DFT results

crystal & symmetry & case & method & remark & result \\
\hline
orthorhombic NiTiP & Pnma, orthorhombic & interstitial He atom (He_{i}) & r²SCAN & in a cell of 24 atoms & He–host binding energy for a single guest atom -3.99 eV; excess volume of the cell with one added He atom over the pristine cell 6.8 Å3 \\
anti-NiAs-type NbN & - & interstitial He atom (He_{i}) & r²SCAN & - & He–host binding energy for a single guest atom -5.16 eV; excess volume of the cell with one added He atom over the pristine cell 5.4 Å3; Δμ_tot of the cell upon incorporation of a single He atom 0.00 μ_B \\
beta-PtO2 & Pnnm, orthorhombic & interstitial He atom (He_{i}) & r²SCAN & in a cell of 12 atoms & He–host binding energy for a single guest atom -1.50 eV; excess volume of the cell with one added He atom over the pristine cell 2.4 Å3 \\
tetragonal Cu2Ti3 & I4/mmm, tetragonal & interstitial He atom (He_{i}) & r²SCAN & - & He–host binding energy for a single guest atom -2.30 eV; excess volume of the cell with one added He atom over the pristine cell 5.8 Å3; Δμ_tot of the cell upon incorporation of a single He atom 0.42 μ_B \\
orthorhombic Fe14MnSi & Cmmm, orthorhombic & interstitial He atom (He_{i}) & r²SCAN & - & He–host binding energy for a single guest atom -4.19 eV; excess volume of the cell with one added He atom over the pristine cell 8.4 Å3; Δμ_tot of the cell upon incorporation of a single He atom 1.11 μ_B \\
monoclinic Nb5HfC6 & C2/m, monoclinic & interstitial He atom (He_{i}) & GGA-PBEsol & - & He–host binding energy for a single guest atom -5.26 eV; excess volume of the cell with one added He atom over the pristine cell 5.6 Å3; Δμ_tot of the cell upon incorporation of a single He atom 0.00 μ_B \\
orthorhombic RhSc3O & Cmcm, orthorhombic & interstitial He atom (He_{i}) & r²SCAN & in a cell of 20 atoms & He–host binding energy for a single guest atom -2.14 eV; excess volume of the cell with one added He atom over the pristine cell 3.3 Å3 \\
hexagonal GaV4C3 & P6_3/mmc, hexagonal & interstitial He atom (He_{i}) & r²SCAN & - & He–host binding energy for a single guest atom -3.96 eV; excess volume of the cell with one added He atom over the pristine cell 7.6 Å3; Δμ_tot of the cell upon incorporation of a single He atom 0.00 μ_B \\
orthorhombic Ni3Zr2Si4 & Cmce, orthorhombic & interstitial He atom (He_{i}) & r²SCAN & - & He–host binding energy for a single guest atom -3.69 eV; excess volume of the cell with one added He atom over the pristine cell 8.0 Å3; Δμ_tot of the cell upon incorporation of a single He atom 0.00 μ_B \\
rhombohedral Hf3N & R-3c, rhombohedral & interstitial He atom (He_{i}) & r²SCAN & in a cell of 16 atoms & He–host binding energy for a single guest atom -2.76 eV; excess volume of the cell with one added He atom over the pristine cell 5.0 Å3 \\
NiRu3As6P2 & P2/m & interstitial He & r²SCAN & in a cell of 24 atoms & He–host binding energy for a single guest atom -2.60 eV; excess volume of the cell with one added He atom over the pristine cell 6.8 Å3 \\
monoclinic Zr6As2O & C2/m, monoclinic & interstitial He atom (He_{i}) & r²SCAN & - & He–host binding energy for a single guest atom -2.68 eV; excess volume of the cell with one added He atom over the pristine cell 5.5 Å3; Δμ_tot of the cell upon incorporation of a single He atom 0.00 μ_B \\
MgZr3N & Pm-3m & interstitial He & r²SCAN & - & He–host binding energy for a single guest atom -2.97 eV; excess volume of the cell with one added He atom over the pristine cell 5.2 Å3; Δμ_tot of the cell upon incorporation of a single He atom 0.00 μ_B \\
orthorhombic Cu5Ge2 & Cmcm, orthorhombic & interstitial He atom (He_{i}) & r²SCAN & with one Cu atom pushed out of its site, with the framework broken & He–host binding energy for a single guest atom -1.86 eV \\
cubic Al2Ta3N & P4_132, cubic & interstitial He atom (He_{i}) & r²SCAN & - & He–host binding energy for a single guest atom -4.30 eV; excess volume of the cell with one added He atom over the pristine cell 5.8 Å3; Δμ_tot of the cell upon incorporation of a single He atom 0.00 μ_B \\
orthorhombic InZr4N2 & Cmcm, orthorhombic & interstitial He atom (He_{i}) & r²SCAN & - & He–host binding energy for a single guest atom -2.87 eV; excess volume of the cell with one added He atom over the pristine cell 6.2 Å3; Δμ_tot of the cell upon incorporation of a single He atom 0.00 μ_B \\
monoclinic RuLaCa2O6 & Pc, monoclinic & interstitial He atom (He_{i}) & r²SCAN & - & He–host binding energy for a single guest atom -1.18 eV; excess volume of the cell with one added He atom over the pristine cell 3.5 Å3; Δμ_tot of the cell upon incorporation of a single He atom 0.00 μ_B \\
monoclinic La2C2Se & C2/c, monoclinic & interstitial He atom (He_{i}) & r²SCAN & - & He–host binding energy for a single guest atom -1.04 eV; excess volume of the cell with one added He atom over the pristine cell 6.5 Å3; Δμ_tot of the cell upon incorporation of a single He atom 0.00 μ_B \\
HfTiC2 & R-3m & interstitial He & GGA-PBEsol & - & He–host binding energy for a single guest atom -4.85 eV; excess volume of the cell with one added He atom over the pristine cell 6.1 Å3; Δμ_tot of the cell upon incorporation of a single He atom 0.00 μ_B \\
orthorhombic FeSc3C4 & Immm, orthorhombic & interstitial He atom (He_{i}) & r²SCAN & in a cell of 32 atoms & He–host binding energy for a single guest atom -2.01 eV; excess volume of the cell with one added He atom over the pristine cell 3.4 Å3 \\
rhombohedral ordered Hf0.5Ti0.5N & R-3m, rhombohedral & interstitial He atom (He_{i}) & r²SCAN & - & He–host binding energy for a single guest atom -4.27 eV; excess volume of the cell with one added He atom over the pristine cell 6.9 Å3; Δμ_tot of the cell upon incorporation of a single He atom 0.00 μ_B \\
Sr2LuRuO6 & P21/c & interstitial He & r²SCAN & - & He–host binding energy for a single guest atom -1.44 eV; excess volume of the cell with one added He atom over the pristine cell 4.1 Å3; Δμ_tot of the cell upon incorporation of a single He atom 0.00 μ_B \\
cubic YGe64 & P-43m, cubic & interstitial He atom (He_{i}) & r²SCAN & - & He–host binding energy for a single guest atom -0.81 eV; excess volume of the cell with one added He atom over the pristine cell 4.7 Å3; Δμ_tot of the cell upon incorporation of a single He atom 0.00 μ_B \\
tetragonal MoZrN & P4/nmm, tetragonal & interstitial He atom (He_{i}) & r²SCAN & - & He–host binding energy for a single guest atom -3.99 eV; excess volume of the cell with one added He atom over the pristine cell 5.0 Å3; Δμ_tot of the cell upon incorporation of a single He atom 0.00 μ_B \\